{"formula": "2H-MoTe2 (P63/mmc) with Ta on 3.12% of the Mo sites (4.1×10²⁰ cm⁻³)", "case": "bulk layered crystal, periodic array of neutral dopants, at the undoped r2SCAN+rVV10 lattice, no spin-orbit coupling", "xc": "TASK on r2SCAN+rVV10 geometries", "remark": "not checked against measurements", "energy of the conduction valley at K relative to the band edge (undoped host) [eV]": 0.027, "change on doping in the energy of the conduction valley at K relative to the band edge [eV]": 0.006, "depth of the valence valley at K below the valence band edge (undoped host) [eV]": 0.038, "change on doping in the depth of the valence valley at K below the valence band edge [eV]": -0.026}
{"formula": "2H-MoS2 (P63/mmc) with 6.25% of the S atoms replaced by P (2.3×10²¹ cm⁻³)", "case": "bulk layered crystal, periodic array of neutral dopants, at the undoped r2SCAN+rVV10 lattice, no spin-orbit coupling", "xc": "HSE06 on r2SCAN+rVV10 geometries", "remark": "not checked against measurements", "energy of the conduction valley at K relative to the band edge (undoped host) [eV]": 0.002, "change on doping in the energy of the conduction valley at K relative to the band edge [eV]": 0.027}
{"formula": "2H-MoS2 (P63/mmc) with 12.5% of the Mo atoms replaced by V (2.3×10²¹ cm⁻³)", "case": "bulk layered crystal, periodic array of neutral dopants, at the undoped r2SCAN+rVV10 lattice, no spin-orbit coupling", "xc": "LAK on r2SCAN+rVV10 geometries", "remark": "not checked against measurements", "energy of the conduction valley at K relative to the band edge (undoped host) [eV]": 0.039, "change on doping in the energy of the conduction valley at K relative to the band edge [eV]": -0.064}
{"formula": "2H-MoS2 (P63/mmc) substitutionally doped with vanadium to 7.7×10²⁰ cm⁻³ (4.17% of the molybdenum sites)", "case": "bulk layered crystal, periodic array of neutral dopants, at the undoped r2SCAN+rVV10 lattice, no spin-orbit coupling", "xc": "HSE06 on r2SCAN+rVV10 geometries", "remark": "not checked against measurements", "energy of the conduction valley at K relative to the band edge (undoped host) [eV]": 0.001, "change on doping in the energy of the conduction valley at K relative to the band edge [eV]": -0.022}